Computed values

formula & space group & system & method & remark & result \\
\hline
diamond cubic Si & Fd-3m & S on Si's site next to S on Si's site, in its lowest form at each charge & DD-r²SCAN & - & algebraically smallest eigenvalue of P$_{ij}$, the elastic dipole tensor, in the 0 charge state (positive if the crystal expands) -3.6 eV; middle principal value of the elastic dipole tensor P$_{ij}$ at q = 0 (positive = expands the crystal) -3.6 eV; largest principal value of the elastic dipole tensor in charge state 0 (positive for lattice expansion) 3.6 eV \\
first transition state in the aqueous cleavage of the Ge-Ge bond of Ge(OH)-Ge at a corner of a ten-atom cage cut from germanium and capped with H, as on a (111) face (a cluster model of germanium) by HF2⁻ & - & 3 further explicit waters, etchant at 1 mol/L, associative path; at this point: Ge-F forms and H transfer & B3LYP-D4/C-PCM & - & interatomic distance r(Ge-Ge) for the bond to the departing group 2.521 Å; magnitude of the imaginary vibrational frequency 38 cm-1; germanium–fluorine separation along the forming bond 2.256 Å; angle between the forming bond and the leaving-group bond 170 degrees \\
yttrium-doped R3m InGaZnO$_{4}$ with a dopant concentration of 1.4×10²¹ cm⁻³ (11.1% of the zinc sites) & - & host crystal with unmixed Ga and Zn layers at its undoped r2SCAN lattice constants, regularly spaced neutral dopants, without spin-orbit effects & TASK on r²SCAN geometries & the same calculation in HSE06 missed its lab check & ε$_{F}$ − ε$_{v}$ 4.066 eV; increase in the optical absorption threshold energy 1.411 eV; m*$_{opt}$ (electrons) 0.476 mₑ; intraband plasma frequency 1.99 eV \\
pristine β-Si$_{3}$N$_{4}$(0001) & - & F atom (bonded to Si of the surface; one of 2 alike) of reacted CHF3 (split into CHF (on N) and 2 × F (on Si)), adsorption density 0.67 nm⁻² & HSE06 ΔSCF on r²SCAN+rVV10 geometries & its lab check passed, but had no case like this; the surface is metastable, as it has a lower form; other products may be lower & F 1s BE (vs. E$_{vac}$ of the adsorbate-free surface, one-point calibration to experiment) 691.26 eV \\
α-cristobalite SiO$_{2}$(101) surface with 4.9 single silanol groups per nm² & - & band of the O-H stretch of weakly hydrogen-bonded OH bonded to Si (the higher in wavenumber of 2 such; 2 modes per cell) at the reacting site before the step Mo(CO)6 → Mo(CO)5* + CO, simulation cell of 1.6 nm² & r²SCAN+rVV10 & such values missed their lab check in r2SCAN+rVV10 & intensity-weighted band centre (harmonic) 3773 cm-1; harmonic freq. (deuterated, H → D) 2748 cm-1 \\
bare NiSi(010), in the setting Pnma, whose b is the shortest axis & - & surface Ni atom (bonded to 6 Si, and to Ru of the adsorbate; 1.3 Å below the adsorbate-free surface's top heavy atom) beside intact adsorbed RuCp2, coverage 0.89 per nm² & RPBE ΔSCF on r²SCAN+rVV10 geometries & its lab check passed, but had no case like this; the thin slab distorts; the surface is metastable, as it has a lower form; partly dissociated, with a bond stretched by over 18%; its calibration, in a metal, may not carry over & binding energy of the Ni 2p3/2 photoemission line (zero at the Fermi level, calibrated using one measured line) 853.32 eV \\
a-InGaZnO (In:Ga:Zn = 3:2:1) & - & O atom (bonded to 1 In and 2 Ga; 2.68 Å from the defect) at interstitial H (charge +1; as a hydroxyl; nearest metals Ga at 2.4 Å, Zn at 2.5 Å, Ga at 2.8 Å, Zn at 2.9 Å and Ga at 3.1 Å) & HSE06 on r²SCAN geometries & such values missed their lab check; a learned potential made the glass; the sign means little, as η is near 1 & C_Q (e²qQ/h) of ¹⁷O 4.79 MHz \\
hydroxylated α-Al2O3(0001), with 15.3 bridging OH per nm² & - & band of the bend of CH bonded to two C and Ru (mixed with the C-C stretch of CH bonded to two C and Ru; the 2nd highest in wavenumber of 5 such; 2 modes per cell) at the reacting site after the step O-H* + RuCp2 → O-Ru(C5H5)* + CpH, 1.4 nm² cell & rev-vdW-DF2 & not checked against measurements; the product may have lower forms & absolute IR intensity A per cell (E-field perpendicular to the surface) 2.3 km/mol \\
rutile SnO$_{2}$(110) hydroxylated to 4.7 terminal OH and 4.7 bridging OH per nm² & - & surface O atom (bonded to Sn, and to Sn of the adsorbate; accepting an H bond from O; level with the adsorbate-free surface's top heavy atom) beside the adsorbed product of the step (O)2Sn(NMe2)2* + H2O → (O)2Sn(NMe2)(OH)* + HNMe2 (earlier: Sn(NMe2)4 binds at O-H and loses NMe2 as HNMe2, then the grafted group loses NMe2 as HNMe2 to another O-H), adsorption density 0.78 nm⁻² & r²SCAN+rVV10 & one NMe2 had taken a further hydrogen beforehand, which the equation doesn't show; the product may have lower forms & O–Sn bond length 1.99 Å; O(surface)-Sn(adsorbate) bond distance 1.94 Å; acceptor···H separation in the H bond accepted from O–H 2.22 Å \\
2H-AlN & - & pair made of a substitutional gallium impurity at the aluminum site and a substitutional titanium impurity at the aluminum site, charge 0, spin 1/2, about C1 symmetry, nucleus: Al with 4 N at 1.88 to 1.90 Å, 3.0 Å from the atom with the most spin & r²SCAN on HSE06 geometries & - & atomic spin population (Voronoi partitioning) 0.004 electrons \\
aqueous Si–N bond breaking in Si(NHSiH$_{3}$)$_{2}$F–NHSiH$_{3}$ (model cluster for silicon nitride) by HOAc & - & microsolvated by 3 extra waters, 1 mol/L etchant, associative route & LC-ωPBE-D3(BJ)/SMD//B3LYP-D4 & this method missed its lab check; ωB97M-V's Si-N barriers are far below those from measured etch rates & ΔG‡(25 °C, largest rise from reactants or any earlier minimum) 55.7 kJ mol⁻¹; log10(k$_{Eyring}$/s⁻¹) per bond at 25 °C with 1 mol/L etchant 3.0 \\
SiO$_{2}$ layer on the 4H-SiC(1$\bar{1}$00) surface & - & Si atom (bonded to 4 C at 1.86 to 1.89 Å; 2.6 Å from the defect's centre; 4.7 Å into the 4H-SiC from the interface) at interstitial H (charge +1; 2.9 Å into the 4H-SiC from the interface) in a stack & PBEsol ΔSCF on HSE06 geometries & atoms' shifts narrowly missed their lab check; one small model of the interface; the frozen core made Si's shifts 12% too large in test molecules & Si 2p BE shift vs. the same atom without the defect 0.42 eV; initial-state Si 2p binding energy shift relative to the same atom in the defect-free structure 0.40 eV; Si 2p ΔBE, final-state part (with defect minus without, same atom) 0.02 eV \\
a regular Si atom (as a self-trapping site) near the interface of SiO2 on Si3N4 & - & 2.4 Å into the amorphous Si3N4 from interface 1, at a site bonded to 4 N & HSE06 hybrid DFT & one site in one model; this method missed its lab check & defect level (0/-1) above E$_{V}$ of a-Si$_{3}$N$_{4}$ 3.37 eV; E$_{c}$ − E(0/-1), amorphous Si$_{3}$N$_{4}$ 1.08 eV; defect level (0/-1) above E$_{V}$ of a-SiO$_{2}$ 5.79 eV; E$_{c}$ − E(0/-1), amorphous SiO$_{2}$ 1.69 eV \\
bare Ge(100), with buckled dimers (p(2×2)) & - & C atom (in C4H10N; bonded to 3 H and C; one of 2 alike) of the adsorbed product of the step SiH2(NEt2)2 → SiH2(NEt2)* + NEt2*, coverage 0.78 per nm² & r²SCAN on r²SCAN+rVV10 geometries & the product may have lower forms & net Bader charge of the carbon atom in the ground state -0.02 e; final-state partial charge on C from Bader analysis, including the charge of the core hole -1.09 e; adsorbate Bader electron gain in the core-hole state (overstates charge transfer) 0.26 \\
ferroelectric orthorhombic HfO$_{2}$ & - & pair made of a substitutional scandium impurity at the hafnium site and a substitutional silicon impurity at the hafnium site, charge 0, spin 1/2, about C1 symmetry, nucleus: O with 1 Si at 1.86 Å and 2 Hf at 2.09 to 2.21 Å, 2.28 Å from the atom with the most spin & HSE06 hybrid DFT & a lower, rearranged state exists; the electron may be partly the host's own & ¹⁷O A$_{iso}$ -38.6 MHz; A$_{dip}$(¹⁷O) (A∥ = A$_{iso}$ + 2A_dip) -30.1 MHz; quadrupolar coupling constant χ of oxygen-17 -2.94 MHz; η$_{EFG}$ 0.32; atomic spin population (Voronoi partitioning) 0.175 electrons; net s-electron spin within the atom's projector augmented-wave sphere 0.006 electrons \\
iridium silicide IrSi & Pnma & vacancy-assisted aluminum migration, replacing silicon, paired with a silicon vacancy, b the shortest and c the longest axis & PBEsol on r²SCAN geometries & not checked against measurements; activation energies built on it missed their lab check & E$_{m}$ along [010] 1.14 eV; upper bound on the migration barrier for three-dimensional diffusion 1.66 eV; highest saddle-point energy for solute jumps, relative to the most stable solute–vacancy pair 0.66 eV \\
tetragonal TiSrO$_{3}$ & I4/mcm & substitutional iridium impurity at the titanium site, charge +1, spin 1, about C1 symmetry, nucleus: Ir with 6 O at 1.88 to 1.98 Å, part of the defect and with the most spin & HSE06 hybrid DFT & transition-metal guests' couplings missed their lab check; much of the isotropic part may be the PAW potential's error; the PAW potential made test molecules' isotropic parts too large; some of the distortion may be the host's own; the orbital term is left out, and may be large; the isotropic part lacks core polarization; in a test radical the isotropic part was over 25% off the all-electron value & smallest-magnitude principal value of the ¹⁹³Ir hyperfine tensor -56.6 MHz; principal value of A(¹⁹³Ir) of intermediate magnitude -87.8 MHz; largest-magnitude principal value of the ¹⁹³Ir hyperfine tensor -87.9 MHz \\
a free-standing (001) film of 6 cation layers cut from monoclinic (P21/c) ZrO2 & - & 2×1 cell, bare, doped with 1 N for O and 1 F for O per 54 Å² cell, dopants in the second cation layer & one-shot HSE06 on r²SCAN+rVV10 orbitals and geometries & not checked against measurements; the k-mesh can miss a band edge & ionisation potential of the dopant-side surface 8.41 eV; ionization energy (IE) on the side opposite the dopants 8.43 eV; electron affinity (EA) at the face closest to the dopants 3.40 eV; EA (far face) 3.42 eV; calculated E$_{g}$ (counting any surface states) 5.0 eV \\
CH$_{3}$C(CH$_{2}$)NC(CH$_{2}$)NC(CH$_{3}$)CH$_{3}$ adsorbed on the Al/Cu-terminated (001) surface of η2-CuAl, indexed with b < c < a & - & - & RPBE//rev-vdW-DF2 & the same calculation in rev-vdW-DF2 missed its lab check & E$_{f}$ [CH$_{4}$(g)/NH$_{3}$(g)/H$_{2}$(g) reference] 9.87 eV \\
amorphous In-Ga-Zn oxide (In:Ga:Zn = 1:2:1) & - & Ga atom (bonded to 4 O at 1.84 to 1.98 Å), defect-free, quenched sample 5 & HSE06 on r²SCAN geometries & such values missed their lab check; a learned potential made the glass & ⁷¹Ga NMR quadrupolar coupling parameter C_Q 24.6 MHz \\
bare Au(111) surface & - & ordered monolayer of the thiol C11H24OS (R-SH → RS* + ½ H2, R = 11-hydroxyundecyl), 3.92 molecules/nm², 2 per cell & rev-vdW-DF2 & this kind of calculation missed its lab check; without the metal adatoms that real thiolates bind; without the herringbone reconstruction & height of the monolayer's topmost atom above that of the uncoated surface, excluding hydrogen atoms 12.4 Å \\
wurtzite Zn$_{0.67}$Mg$_{0.33}$O with 4.17% of the anions replaced by Se & - & zero stress, one Zn$_{32}$Mg$_{16}$O$_{46}$Se$_{2}$ special quasirandom structure (SQS) & r²SCAN+rVV10 & - & mean in-plane Born effective charge of Se (plane normal to c) -1.31 e; mean Born effective charge of selenium parallel to the c axis -1.46 e \\
dissociation of adsorbed Si$_{2}$H$_{6}$ into 2 adsorbed SiH$_{3}$ on the Si-terminated Mo$_{3}$Si(110) surface precovered with 17.7 F per nm² & - & A = 1.35 nm² & optB88-vdW//rev-vdW-DF2 & not checked against measurements; the surface itself rearranges; it may split as it lands; the layer rearranges into a higher form than its reference, and a lower one may exist & surface reaction energy ΔE, each adsorbate in its own cell 2.78 eV \\
gas-phase dissociative ionization e⁻ + MnCp(CO)2(N2) → Mn(CO)2(N2) + Cp⁺ + 2 e⁻ & - & - & r²SCAN-D4//ωB97X-D3(BJ) & the double hybrid and the other functionals disagree & E$_{th}$ (thermochemical, 0 K) 12.61 eV \\
aluminum- and hydrogen-doped tetragonal ZrO$_{2}$ (space group P42/nmc) with Al on 6.25% of the cation sites and H on 3.12% of the anion sites & - & zero stress, one Zr$_{30}$Al$_{2}$O$_{62}$H$_{2}$ special quasirandom structure (SQS) & r²SCAN+rVV10 & not checked against measurements & calculated E$_{g}$ (counting any defect levels) 4.5 eV \\
non-crystalline In-Zn oxide of metal composition In:Zn = 1:2 & - & O atom (neighbours Zn at 1.92 Å (which has 4 O), Zn at 1.96 Å (4 O), In at 2.05 Å (5 O), In at 2.40 Å (6 O)), no defects, quench #7, broadening = 1 eV, energy calibrated to expt. ZnO peak & r²SCAN with half a core hole & not checked against measurements; a learned potential made the glass & O K-edge σ$_{abs}$ at peak 1 of 3 0.94 Mb; O K-edge absorption cross section at the 2nd of 3 peaks 0.87 Mb; O K-edge absorption cross section at the 3rd of 3 peaks 0.64 Mb \\
hydrogen interstitial (H_i) in a-In-Hf-Zn-O with In:Hf:Zn = 3:1:2 & - & - & r2SCAN meta-GGA & a learned potential made the glass; not checked against measurements; the RPA puts such levels lower in energy & SD over samples of ε(+1/-1) (most stable site for each charge, hydride only at q = -1) 0.13 eV \\
HfZrO4 & Pc & Rh on Hf's site, net spin 1 μB at charge -2 and 0 μB at charge -3, in a metastable form at charge -2 & HSE06 hybrid DFT & such energies were too low in their lab check & classical (Franck-Condon) emission energy for radiative electron capture at charge -2 0.82 eV; vertical photoionization energy for electron emission from charge state -3 3.16 eV \\
amorphous SiBCN with 8 at.% H (Si$_{28}$B$_{24}$N$_{54}$C$_{8}$H$_{10}$ model) & - & reaction B-N + HBr → B-Br + H-N of one molecule with one B-N bond, at one 1.46 Å bond selected for its low-energy transition state, attacked B coordinated to 2 N and 1 C, leaving N to 1 B and 2 Si at 109° and 114° to that bond & r²SCAN+rVV10 & the glass is a bond-switching model; this glass's gap and easiest reactions may be those of defects; the molecule falls apart with no barrier; the attacked bond doesn't fully break & ΔZPE of reaction (vs. free molecule + bare glass) 0.16 eV \\
amorphous In-Ga oxide (In:Ga = 1:1) & - & O atom (bonded to 2 In and 1 Ga; 3.18 Å from the defect) at interstitial H (charge -1; as H on metal; nearest metals In at 1.7 Å, Ga at 2.7 Å, In at 2.8 Å, Ga at 2.8 Å and Ga at 3.4 Å) & r2SCAN meta-GGA & such values missed their lab check; a learned potential made the glass; usually not the lowest form at this charge & C_Q (e²qQ/h) of ¹⁷O 5.82 MHz; quadrupolar asymmetry 0.51 \\
gaseous CoCl(tmeda) & - & name: chloro(tetramethylethylenediamine)cobalt & binary-encounter-Bethe (BEB) theory on G0W0 levels//ωB97X-D3(BJ) & not checked against measurements & peak total electron-impact ionisation cross-section 31.3 Å²; energy of the electron-impact ionisation cross-section maximum 79 eV \\
RuTi & Pm-3m & Zn migration by the vacancy mechanism, on Ru's site, paired with a vacancy of Ru & RPBE on r²SCAN geometries & not checked against measurements & solute–vacancy binding enthalpy at 0 K (positive when the pair is bound) 0.03 eV \\